First-principles data

| Compound | Space group | Case | Functional | Remark | Result |
|---|---|---|---|---|---|
| FeCo$_2$Ni | C2/m, no. 12 | +3% [010] uniaxial strain | GGA-PBE | - | electronic DOS in a window of about ±0.2 eV centered on the Fermi energy 1.073 states/eV per atom; Fermi velocity averaged over the Fermi surface 2.649 10⁵ m/s; DOS spin polarization near E$_F$ -69.96 %; highest spin moment of any atom 2.645 μ_B; strain energy per atom 5.053 meV atom⁻¹; uniaxial stress (+ tensile, − compressive) 4.662 GPa |
| Sn$_3$Pb$_3$Si$_2$ | Pmm2, no. 25 | - | GGA-PBEsol | - | electronic DOS in a window of about ±0.2 eV centered on the Fermi energy 0.188 states/eV per atom |
| Si$_5$C$_4$Ge | R3m, no. 160 | - | r2SCAN+SOC | doubtful: the cells may differ in a second way, such as a distortion that only some of them made, so their differences needn't come from the stated change | electronic DOS in a window of about ±0.2 eV centered on the Fermi energy 0.155 states/eV per atom |
| 4H-gold | P6$_3$/mmc, no. 194 | under uniaxial strain of +1.5% in the [0001] direction, other dimensions fixed | TPSS | doubtful: the k-mesh, or the interpolation on it, may be too coarse | electronic DOS in a window of about ±0.2 eV centered on the Fermi energy 0.292 states/eV per atom |
| HfPtSe4 | C2/m | on the lattice of TiPtSe4 | rev-vdW-DF2 | - | electronic DOS in a window of about ±0.2 eV centered on the Fermi energy 0.197 states/eV per atom |
| VAlO$_3$ | R32, no. 155 | under uniaxial strain of +3% in the [11$\bar{2}$0] direction, other dimensions fixed | revPBE | - | electronic DOS in a window of about ±0.2 eV centered on the Fermi energy 0.505 states/eV per atom; DOS spin polarization near E$_F$ 100 %; highest spin moment of any atom 1.835 μ_B |
| Li2AgPb | F-43m | - | r²SCAN | - | electronic DOS in a window of about ±0.2 eV centered on the Fermi energy 0.262 states/eV per atom; Fermi velocity averaged over the Fermi surface 10.40 10⁵ m/s; VRH shear modulus G 19.63 GPa; polycrystalline Young's modulus (Hill) 51.49 GPa; elastic stiffness constant C$_{11}$ 54.20 GPa; elastic stiffness constant C$_{12}$ 41.16 GPa |
| CrN | Fm-3m | on the lattice of NbN | revPBE | doubtful | electronic DOS in a window of about ±0.2 eV centered on the Fermi energy 0.595 states/eV per atom |